[rev-vdW-DF2] IrCuAl₂ intermetallic (space group Cmme), (110) facet, 6.4 Å thick film (remark: doubtful: it includes the strain energy of another functional's geometry): γ_surf = 1.81 J/m²